DFT results

Q: What does HSE give for an interstitial carbon atom in 2H-aluminum nitride (defect charge 0, total spin 1, approximate point group Cs) (remark: such values missed their lab check; the ground state is unsure; not corrected for spin contamination; values under 150 MHz may be the supercell's)?
A: The ZFS parameter D (spin-spin only) is 12023 MHz and the unsigned ZFS E value (electron spin dipolar term only) is 67 MHz.

Q: What does r²SCAN+rVV10 give for the reaction O-H* + B2H6 → O-B2H5* + H2 on dehydrated a-SiO2 (1.4 free OH nm⁻², strained and exposed Si) (supercell area of 1.45 nm²) (remark: not checked against measurements; one patch of a glass that a learned potential made; other bonds change too; the gaseous product is hardly bound there; the slab has a lower form)?
A: The reaction energy from the separated reactants to the adsorbed products is 0.06 eV.

Q: What does LAK on r²SCAN geometries give for an O atom (bonded to 3 In and 1 Ga; 3.06 Å from the defect) at interstitial H (charge -1; as H on metal; nearest metals In at 1.7 Å, In at 2.1 Å, Zn at 2.5 Å, In at 3.2 Å and In at 3.4 Å) in amorphous oxide with a metal composition of In:Ga:Zn = 2:1:1 (remark: such values missed their lab check; a learned potential made the glass; usually not the lowest form at this charge; includes a lasting rearrangement of the glass)?
A: The ¹⁷O C_Q is 3.00 MHz.

Task: estimate the r²SCAN on r²SCAN+rVV10 geometries result for an N atom (bonded to N and C, and to Al of the surface) of intact adsorbed benzotriazole on amorphous Al2O3 with 7.2 OH per nm² (coverage 0.90 per nm²) (remark: one small patch, and a learned potential made the glass; the surface is metastable, as it has a lower form).
Answer: Bader charge on N in the ground state -0.81 e, Bader charge on N in the core-hole state, including the charge of the hole -0.85 e and extra electrons in the adsorbate's Bader volumes with the core hole relative to the ground state (overestimate of charge transfer) 0.14

Task: estimate the TASK on r²SCAN geometries result for P-doped SiGe (F-43m, 6.25% of Ge sites substituted, 1.5×10²¹ cm⁻³) (ordered alloy, periodically repeated neutral dopants, lattice constants fixed at the undoped r2SCAN values, no SOC) (remark: the same calculation in HSE06 missed its lab check; the sampled k-points may miss some valleys).
Answer: Fermi level with the valence band maximum set to zero 1.440 eV, m*e,opt 0.389 m_e and intraband plasma frequency 2.28 eV

Q: What does RPBE//rev-vdW-DF2 give for CHC adsorbed on CH3C-precovered Rh(111) with 6.0 CH3C per nm² (A = 1.01 nm²) (remark: the same calculation in rev-vdW-DF2 missed its lab check on clean surfaces)?
A: The formation energy relative to CH4(g) and H2(g) is 3.80 eV and the ΔΔE_ads vs. clean surface (positive = weaker binding) is 0.60 eV.

Q: What does r²SCAN give for an O atom (neighbours Zn at 1.95 Å (which has 4 O), Zn at 1.98 Å (3 O), In at 2.08 Å (5 O), Zn at 2.23 Å (5 O); 2.74 Å from the defect) at an O vacancy holding one H (charge -1; as H on metal; the missing O was bonded to 2 In, 1 Ga and 1 Zn; nearest metals In at 1.6 Å, In at 2.0 Å, Zn at 2.2 Å, Ga at 3.3 Å and Ga at 3.4 Å) in amorphous InGaZnO4 (remark: such values missed their lab check; a learned potential made the glass; metals trap two of the electrons, and in HSE06 such forms are almost never as stable as charge +1)?
A: The ¹⁷O C_Q is 2.24 MHz and the EFG asymmetry parameter η is 0.65.

Q: What does r²SCAN-D4//ωB97X-D3(BJ) give for the gas-phase ion-pair formation e⁻ + InMe2(NH2) → InMe(NH2)⁺ + CH3⁻ + e⁻ (remark: not checked against measurements)?
A: The reaction threshold energy from thermochemistry at 0 K is 8.88 eV.

Q: What does r²SCAN+rVV10//rev-vdW-DF2 give for SiIOCH(CH2N(CH3)2)(CH3) adsorbed on Ni/Si-terminated NiSi(111) (remark: the same calculation in rev-vdW-DF2 missed its lab check)?
A: The formation energy (against CH4(g), NH3(g), H2O(g), SiH4(g), HI(g) and H2(g)) is 1.56 eV.

Task: estimate the rev-vdW-DF2 result for the decomposition step of surface-bound cyclic CCH(O)CH2CH2CCHCH2CH2 to cyclic CCH(O)CH2CH2CCHCH2CH plus adsorbed H on Ru(0001).
Answer: breaking C-H bond distance at the TS 1.58 Å, imaginary frequency of the transition state (magnitude, rigid slab) 893 cm⁻¹, q_Bader(ads) at the TS -1.15 e and ZPE correction to Ea,fwd -0.13 eV

Task: estimate the ωB97X-D3(BJ) result for gaseous Se(OH)2 (name: dihydroxoselenium).
Answer: centre-to-ligand Se–O distance 1.781 Å and bond angle ∠(O–Se–O) 100 degrees

Q: What does rev-vdW-DF2 give for AlCpI adsorbed on Al/Sc-terminated Al3Sc(111)?
A: The Al-I bond length of the adsorbed species is 3.01 Å.